First-principles data

Crystal & Space group & Method & Heat of formation [eV/atom] \\
\hline
rhombohedral InAl4N2P3 & R3m & SevenNet-0+D3(BJ) (machine-learned potential) & -0.52 \\